crystal & space group & case & theory & remark & mean lattice thermal conductivity in r2SCAN+U at 300 K [W/(m K)] & lattice thermal conductivity in its worst direction at 300 K by the Boltzmann equation in r2SCAN+U [W/(m K)] & ratio of the best direction's lattice thermal conductivity to the worst's at 300 K by the Boltzmann equation in r2SCAN+U \\
\hline
MgNiO$_{2}$ & No. 166 & temperature: 300 & Boltzmann equation in r2SCAN+U & without scattering by spins & 25.8 & 22.67 & 1.21 \\
ilmenite-type NiMnO3 & R-3 & temperature: 300 & Boltzmann equation in r2SCAN+U & without scattering by spins & 25.0 & 23.16 & 1.12 \\
Cu2PtO3 & Cccm & temperature: 300 & Boltzmann equation in r2SCAN+U & without scattering by spins & 41.8 & 31.91 & 1.49 \\
Lu$_{5}$Mo$_{2}$O$_{12}$ & No. 5 & temperature: 300 & Boltzmann equation in r2SCAN+U & without scattering by spins & 4.38 & 3.57 & 1.40 \\